According to r²SCAN, amorphous ZrO2–Ta2O5 (76.5 mol% ZrO2, 23.5 mol% Ta2O5) (remark: a learned potential made the glass) has a static dielectric constant of 22.1.

At the r²SCAN level, amorphous SiO2–La2O3–ZrO2 (65 mol% SiO2, 25 mol% La2O3, 10 mol% ZrO2) (remark: a learned potential made the glass) shows a static dielectric constant of 13.6.

At the r²SCAN level, amorphous TiO2–Nb2O5–Ta2O5–HfO2 (40 mol% TiO2, 17.3 mol% Nb2O5, 16 mol% Ta2O5, 26.7 mol% HfO2) (remark: a learned potential made the glass) shows a static dielectric constant of 22.5.

According to r²SCAN, amorphous Si0.67La0.19Al0.14O0.56N0.85 (remark: a learned potential made the glass) has a static dielectric constant of 12.9.